DFT results

Crystal & Space group & Case & Theory & Remark & Isotropic hyperfine parameter a for ²⁷Al [MHz] & Axial part b of the aluminum-27 hyperfine interaction (A∥ = A_iso + 2b) [MHz] \\
\hline
α-Al2O3 & R-3c & Zn on Al's site next to Zn on Al's site, charge 0, spin 1, about Ci symmetry, nucleus: Al with 6 O at 1.84 to 2.00 Å, 1.85 Å from the atom with the most spin, mean of 2 alike & r2SCAN on HSE06 geometries & HSE06, which gave the structure, may spread the hole too far; the isotropic part lacks core polarization & -7.86 & 0.39 \\
wurtzite AlN & P63mc & O_N–O_N complex, charge +1, spin 1/2, about Cs symmetry, nucleus: Al with 3 N at 1.88 to 1.91 Å and 1 O at 1.98 Å, 2.96 Å from the atom with the most spin, mean of 2 alike & r2SCAN on HSE06 geometries & this charge is never the stable one; the isotropic part lacks core polarization & 33.5 & 7.72 \\